formula & space group & case & theory & vacuum work function [eV] & measured \\
\hline
omega-hafnium metal & - & (20$\bar{2}$1) slab & r²SCAN & 3.3 & Hf (P63/mmc): work function = 3.53 eV (Richardson plot, bulk metal, thermionic emission) \\
KAu$_{3}$In$_{4}$ & P4/mmm, No. 123 & (102) slab & r2SCAN+rVV10 & 3.8 & - \\
Sc$_{3}$Hf$_{2}$Sb$_{3}$ & P6$_{3}$/mcm, No. 193 & (10$\bar{1}$0) slab & r2SCAN+rVV10 & 4.2 & - \\
NbRuB & Pmma & (301) surface & r²SCAN & 4.2 & - \\
hexagonal tungsten monocarbide & - & (11$\bar{2}$0) slab & r²SCAN & 4.7 & WC (P-6m2): work function = 4.3 eV (approximate value) \\
CaAg$_{2}$Al$_{3}$ & P6/mmm, No. 191 & (20$\bar{2}$1) slab & r²SCAN & 3.9 & - \\
Ce$_{6}$PaO$_{12}$ & R$\bar{3}$, No. 148 & (0001) slab & r²SCAN & 2.8 & - \\
YTaN2 & Pnma & (111) surface & r²SCAN & 3.2 & - \\
Ho$_{2}$Pd$_{6}$Be & Fm$\bar{3}$m, No. 225 & (331) slab & r²SCAN & 4.2 & - \\
Sc6SbSe4 & Cmcm & (130) surface & r²SCAN & 3.2 & - \\
Sc$_{2}$BiTe & R$\bar{3}$m, No. 166 & (10$\bar{1}$4) slab & r²SCAN & 3.5 & - \\
SmAg2Zn3 (11-21) & P6/mmm & - & r²SCAN & 3.9 & - \\
CrAu$_{4}$ & I4/m, No. 87 & (301) slab & r²SCAN & 4.7 & - \\
La$_{4}$Al$_{3}$O$_{10}$ & I4/mmm, No. 139 & (001) slab & r2SCAN+rVV10 & 2.9 & - \\
Sc4BiS2 & Cmcm & (131) surface & r²SCAN & 3.4 & - \\
Hf$_{5}$Al$_{3}$N & P6$_{3}$/mcm, No. 193 & (10$\bar{1}$0) slab & r²SCAN & 4.6 & - \\
Pd$_{5}$InSe$_{2}$ & I4/mmm, No. 139 & (001) slab & r2SCAN+rVV10 & 5.2 & - \\
ScNi$_{2}$Ge & Fm$\bar{3}$m, No. 225 & (331) slab, spin-paired calculation & r²SCAN & 3.6 & - \\
Sc6Ni5 & Immm & (123) surface, no spin & r²SCAN & 3.5 & - \\
Mg$_{3}$Ir$_{2}$In$_{2}$ & R$\bar{3}$m, No. 166 & (0001) slab & r²SCAN & 3.6 & - \\
DyCu4Zn2 (301) & I4/mmm & - & r²SCAN & 3.9 & - \\
Ag$_{5}$Te$_{3}$ & I4/mcm, No. 140 & (312) slab & r2SCAN+rVV10 & 5.0 & - \\
Ag$_{3}$Al & P6$_{3}$/mmc, No. 194 & (10$\bar{1}$0) slab & r²SCAN & 4.5 & - \\
WGeAs & C2/m, No. 12 & (10$\bar{1}$) slab & PBEsol & 4.8 & - \\